Calculated properties

formula  symmetry  case  theory  computed E_gap [eV]
LiP  P21/c  (010) surface, 4.9 Å film  DFT-LDA  0.17
Ti3W  Cmcm  (001) surface, 8.8 Å film  vdW-DF-cx  0.00
Ta4CN(010) surface  C2/m  4.6 Å thick film  HSE  0.00
Ba3SrBi2S  Immm  -  HSE  1.01